- tungsten (Im-3m, No. 229), under a constant hydrostatic pressure of 4 GPa, in tension along [100], other stresses relaxed, stress and strain counted from the hydrostatic state: r2SCAN relative change in volume ΔV/V_0 under 1% tensile strain 0.5 %, relative change in volume ΔV/V_0 under 2.5% tensile strain 1.1 %, relative change in volume ΔV/V_0 under 5% tensile strain 2.2 %, relative change in volume ΔV/V_0 under 7.5% tensile strain 3.2 %, relative change in volume ΔV/V_0 under 10% tensile strain 4.0 %, relative change in volume ΔV/V_0 under 12.5% tensile strain 4.6 %
- dangling bond on a Ga atom back-bonded to two As and one O, near the interface between Al2O3 and GaAs(001) terminated by Ga, 0.5 Å into the GaAs from interface 2, the lower cation-terminated (001) face of GaAs against Al2O3, total charge +1, reaction: Ga-H → bare Ga + H in a nearby bond: HISS (remark: one path at one site in one model; not checked against measurements) energy of the transition state relative to the neutral passivated site alone and a hole at the valence edge of GaAs 1.59 eV, energy of the final state relative to the neutral passivated site alone and a hole at the valence edge of GaAs 1.43 eV
- amorphous mixed oxide of indium, gallium and zinc in the atomic proportions 4:2:3, O atom (bonded to 3 In and 1 Ga; 2.64 Å from the defect) at an O vacancy (charge 0; the missing O was bonded to 3 In and 1 Zn; nearest metals Zn at 1.8 Å, In at 2.1 Å, In at 2.6 Å, In at 2.7 Å and Ga at 3.1 Å): r2SCAN (remark: not checked against measurements; a learned potential made the glass; with the core hole its sign may differ) initial-state ΔBE(O 1s) vs. the O mean in the defect-free film 0.08 eV, O 1s binding energy shift without final-state effects, relative to the same atom in the absence of the defect 0.14 eV
- aqueous [GeF5(H2O)]⁻, octahedral, singlet: ωB97M-V/SMD//B3LYP-D4 with no outer waters Ge–F Wiberg bond index (min) 0.53, maximum Ge–F bond order (Wiberg) 0.55, WBI for the Ge–O_water bond 0.34
- the reaction TiI4* → TiI3* + I* on Si-terminated C54-TiSi2(111) precovered with 17.6 Ti per nm², 1.36 nm² cell: harmonic transition-state theory on optB88-vdW//rev-vdW-DF2 (remark: the same calculation in rev-vdW-DF2 missed its lab check on clean surfaces' barriers; an adsorbed state may be short-lived; it may split as it lands; may be too fast, as any rise to the separated fragments isn't counted) base-10 logarithm of the forward reaction rate constant in s⁻¹ at 200 °C 11.5, base-10 logarithm of the forward reaction rate constant in s⁻¹ at 300 °C 11.7, base-10 logarithm of the forward reaction rate constant in s⁻¹ at 400 °C 11.9
- gas-phase reaction Al(acac)I2 → Al(CH3)I2 + CH3C(O)CHCO, acac: acetylacetonate: PBE0-D3(BJ) (remark: not checked against measurements) ΔH_rxn at 298 K 355.3 kJ/mol, reaction entropy at 298 K and 1 bar 226 J/(mol K)
- 4-formula-unit perovskite SrTiO3 cell containing 1 Ga and 1 Ta in place of Ti atoms, lowest arrangement found, stress-free, space group P4, pseudocubic axes a ≤ b ≤ c, single domain at 0 K and fixed strain: r2SCAN+rVV10 with PBEsol's Born charges and ε∞ (remark: this method missed its lab check; functionals disagree on whether it's polar; the cell is polar, so this may be a frozen ferroelectric's response; omits the quantum motion that keeps real SrTiO3 non-polar) average total (electronic + ionic) dielectric constant 84.0, total (electronic + ionic) dielectric constant along a 75.9, static κ along the b axis 75.9, c-axis static κ 100
- bond scission of adsorbed CH3CNHCH2 that gives CH3CNHCH* and H* on ruthenium (0001): rev-vdW-DF2 (remark: not checked against measurements) reaction energy E_rxn, non-interacting separate adsorbates -0.20 eV